Computed values

When an As dangling bond (backed by three Ga) near the interface of HfO2 on GaAs(110) (0.9 Å into the GaAs from interface 1, the upper (110) face of GaAs against HfO2) is calculated with HSE06 hybrid DFT (remark: one site in one model; shallow levels aren't counted), the q (E_VBM ≤ E_F ≤ E_CBM, GaAs) is -1 e.